DFT results

formula  symmetry  method  k_film(248 nm)  index of refraction of the film at 248 nm
La2RuN3  Immm  r2SCAN+rVV10, with independent particles  1.25  2.62